Computed values

At the PBEsol with a finer k-mesh on r²SCAN+rVV10 geometries level, the TaN/Zn0.67Mg0.33O/TaN stack in short circuit ((0001)-oriented wurtzite film, N-terminated (111) electrodes) (tFE = 8 cation layers, ordered alloy (minority-cation zigzag chains), B1-TaN strained to match the FE, single domain, abrupt electrode/FE interfaces) (remark: the same calculation in r2SCAN+rVV10 missed its lab check; an electrode reconstructed; sensitive to the k-mesh; carriers spilled into the film in r2SCAN+rVV10, so barriers and fields reflect a pinned band edge, not the interface; includes any change in the interface's bonding) shows a change in electron Schottky barrier height on polarization reversal (P away from minus toward the electrode) of -0.43 eV. At the PBEsol ΔSCF on r²SCAN+rVV10 geometries level, a C atom (in CH3Cl2Si; bonded to 3 H and Si) of reacted SiMeCl3 (split into CH3Cl2Si (on Cu) and Cl (on Cu)) on pristine copper (111) substrate (at a coverage of 1.14/nm²) (remark: not checked against measurements; other products may be lower) shows a core-level C 1s binding-energy shift (relative to C bonded to 3 H and Si in gaseous SiMeCl3, after adding the adsorbate-free surface's work function) of -2.16 eV. At the transition-state theory on HSE06-D3(BJ)//r²SCAN+rVV10 level, MoO2Cl2 adsorbed on amorphous Ta2O5 with 4.7×10¹⁴ OH/cm² (lateral cell area: 1.27 nm²) (remark: not checked against measurements; includes a surface proton's move; one patch of a glass that a learned potential made; the slab has a lower form) shows a molecular desorption activation energy from the local Arrhenius slope at 250 °C of 1.86 eV, a log10 of the rate coefficient for molecular desorption in s⁻¹ at 150 °C of -3.4, a log10 of the rate coefficient for molecular desorption in s⁻¹ at 250 °C of 0.8, a log10 of the rate coefficient for molecular desorption in s⁻¹ at 350 °C of 3.7 and a log10 of the rate coefficient for molecular desorption in s⁻¹ at 450 °C of 5.7. According to DD-PBE0 on HSE06 geometries, a C substitutional on O paired with a H interstitial defect in alpha-quartz SiO2 (No. 154) (charge 0, spin 1/2, about C1 symmetry, nucleus: O with 2 Si at 1.61 to 1.62 Å, 2.79 Å from the atom with the most spin) has an a_iso(¹⁷O) of -3.94 MHz, a uniaxial hyperfine constant b of the oxygen-17 nucleus (A∥ = a + 2b) of -3.24 MHz, a ¹⁷O quadrupolar coupling constant CQ of -5.18 MHz and a N↑ − N↓ in the atom's Voronoi cell of 0.018 electrons. According to HISS, N_O in amorphous Ga-Zn oxide (Ga:Zn = 5:1) (at an O position whose bonds measured 1.84 and 1.86 Å to Ga and 2.03 Å to Zn before the defect was introduced) (remark: a learned potential made the glass; not checked against measurements, and a related check on crystals missed; one site in one model) has a transition level (1+/1−) below Ec of 2.23 eV and a transition level (1+/1−) above Ev of 2.41 eV. According to rev-vdW-DF2, an ordered monolayer of the thiol C12H10S (R-SH → RS* + ½ H2, R = biphenyl-4-yl) on pristine (111) facet of Ag (2-molecule cell, 3.97 molecules/nm²) (remark: this kind of calculation missed its lab check; without the metal adatoms that real thiolates bind; such tilts were far too large) has a tail tilt ⟨θ⟩ from the surface normal of 36 deg. At the DFT (r2SCAN) level, interstitial N in 4H-SiC (P63mc) (in its lowest form at each charge) (remark: not checked against measurements) shows an acceptor level (0/1−) above Ev of 1.68 eV, a pressure coefficient of the energy separation from the VBM up to the (0/-1) level of -4 meV/GPa and a d(EC − ET)/dp, 0/-1 level of 6 meV/GPa. At the LAK on r²SCAN geometries level, an O atom (of a hydroxyl; neighbours Zn at 1.95 Å (which has 4 O), Zn at 2.11 Å (5 O), In at 2.35 Å (5 O); H at 0.972 Å; 0.97 Å from the defect) at interstitial H (charge -1; as a hydroxyl; nearest metals Zn at 2.4 Å, Zn at 2.5 Å, In at 2.7 Å, In at 2.8 Å and Ga at 3.2 Å) in amorphous InGaZnO4 (cooled at 270 K/ps) (remark: such values missed their lab check; a learned potential made the glass; metals trap two of the electrons, and in HSE06 such forms are almost never as stable as charge +1) shows a C_Q(¹⁷O) of -6.09 MHz and a quadrupole asymmetry parameter η of 0.32. According to r²SCAN+rVV10 with HSE06 band edges, a Fe substitutional on Sb in rhombohedral Sb2Te3 (remark: this method missed its lab check) has a highest stable charge state of 0.00 e and a minimum stable charge q_min of -1 e. According to HSE06 on r²SCAN geometries, a Ga atom (neighbours O at 1.83, 1.85 and 1.87 Å; nearest metal Zn at 3.01 Å; 1.8 Å from the defect) with the most spin in its sphere at an O vacancy (charge +1; the missing O was bonded to 1 Ga and 3 Zn; nearest metals Zn at 1.8 Å, Ga at 1.8 Å, Zn at 2.4 Å, Zn at 2.7 Å and Zn at 3.3 Å) in non-crystalline In–Ga–Zn oxide with [In]:[Ga]:[Zn] = 1:3:6 (remark: not checked against measurements; a learned potential made the glass; this method's Ga and In couplings were 30 to 70% too small in two measured radicals; the isotropic part lacks core polarization; this form is never the stable one in HSE06) has a Fermi contact term of the ⁶⁹Ga nucleus of 1434 MHz, a ⁶⁹Ga hyperfine tensor principal component with the smallest absolute value of 1367 MHz, an intermediate-magnitude principal component of the gallium-69 hyperfine interaction of 1368 MHz and a ⁶⁹Ga hyperfine principal value (largest in magnitude) of 1566 MHz. At the r²SCAN+rVV10 level, atomic H adsorbed on bare Mo(110) (coverage 0.89 per nm²) shows a deformation energy of the surface of 0.02 eV, an interaction term of the adsorption energy, with adsorbate and surface in their deformed geometries of -3.17 eV, a non-local van der Waals contribution to the adsorption energy of -0.04 eV, an adsorption-induced change in zero-point energy of 0.17 eV and a highest harmonic wavenumber of the adsorbate of 1162 cm^-1. According to r²SCAN+rVV10//rev-vdW-DF2, a layer of atomic oxygen adsorbed on the nitrogen-terminated (10-11) face of ε-TaN (simulation cell of 1.12 nm² in the surface plane) (remark: not checked against measurements; the surface itself rearranges; lies above a mixture of thinner and denser layers in rev-vdW-DF2) has an integral formation energy per adsorbate at 14.3 nm⁻², referred to gaseous O2 of -3.27 eV.